Calculated properties

DFT-PBEsol predicts that As at the O position (next to 1 Ru) in layered perovskite SRO214 (I4/mmm) (1 in 20) has a DOS within ~0.4 eV of E_F of 0.577 states/eV per atom.